Hf2TiSnO8 in P2, #3
functional: AM05
remark: doubtful: it includes the strain energy of another functional's geometry
energy of mixing from HfTiO4 and HfSnO4 in the P2/c structure: 10.18 meV/atom